compound	case	theory	remark	distance of closest approach (at 1000 eV) [Å]	distance of closest approach (at 3000 eV) [Å]
an isolated pair of neutral Cl and Ag atoms	lowest electronic state found, head-on collision, by centre-of-mass energy	scalar-relativistic ωB97M-V	not checked against measurements	0.567	0.3861